Simulation summary

Q: What does DFT-r2SCAN give for La$_2$AgAl$_4$Si$_3$ (P-4m2, tetragonal)?
A: The mean atoms-in-molecules (AIM) charge on La is 1.34 e, the mean atoms-in-molecules (AIM) charge on Ag is -1.30 e, the mean atoms-in-molecules (AIM) charge on Al is 1.31 e and the mean atoms-in-molecules (AIM) charge on Si is -2.21 e.

Q: What does DFT-r2SCAN give for Sc2CoAs (P21/m)?
A: The heat of formation is -0.8 eV per atom.

Q: What does r2SCAN+rVV10 give for NaHgPaCl$_6$ (P-31c, trigonal)?
A: The energy above the convex hull is 90 meV atom⁻¹, the cohesive energy is 3.70 eV per atom, the ρ$_{calc}$ is 3.37 g/cm^3 and the E$_{form}$ (SOC) is -1.853 eV per atom.

Q: What does r2SCAN shifted to the HSE06 gap with spin–orbit coupling give for KSrHgBi (F-43m, cubic)?
A: The 589 nm absorption coefficient due to k-conserving transitions is 74 per μm and the theoretical maximum power conversion efficiency of a 0.5 μm thick solar cell from direct absorption is 17.2 %.